Simulation summary

| Crystal | Space group | Theory | Average DOS within approximately ±0.2 eV of the Fermi level [states/eV per atom] |
|---|---|---|---|
| Cu₂CdSnO₄ | I4mm | LDA+U | 0.395 |